First-principles data

Crystal; System; Theory; Remark; Isotropic ¹⁷⁷Hf hyperfine coupling a [MHz]; Axial ¹⁷⁷Hf hyperfine coupling b (A∥ = a + 2b) [MHz]
monoclinic HfO2; vacancy on the O sublattice paired with N substituting for O, charge 0, spin 1/2, on the O site with 4 Hf at a mean 2.20 Å and the O site with 3 Hf at a mean 2.08 Å, about C1 symmetry, nucleus: Hf with 6 O at 2.03 to 2.23 Å, with the most spin; r²SCAN on HSE06 geometries; "hardly checked against measurements for such a metal; the orbital term is left out, and may be large; the isotropic part lacks core polarization"; 181; 12.9